Computed values

Formula & Symmetry & measured & Functional & Largest atomic magnetic moment [μB] & μ$_{0M}$ [T] & Energy gain of the FM state over the most stable alternative spin configuration [meV per magnetic atom] \\
\hline
strontium niobium molybdenum oxide Sr$_2$NbMoO$_6$ & No. 194 & - & r²SCAN+rVV10 & 1.02 & 0.00 & -109 \\
potassium hexachloromanganate(IV) & No. 225 & - & r²SCAN+U & 3.17 & 0.00 & -4 \\
lithium tin molybdenum fluoride LiSnMoF$_6$ & No. 8 & - & r2SCAN & 1.64 & 0.00 & -1 \\
manganese(II) oxide & No. 61 & MnO (Fm-3m): ordered moment = 4.892 μB (for Mn, bulk) & r²SCAN+U & 3.99 & 0.00 & -127.8 \\